Calculated properties

A (11-20)-oriented film of GaAlN2 (thickness ~8 Å, B replacing the outermost Ga atoms) was studied in GGA-PBEsol, where its electron affinity χ equals 3.25 eV.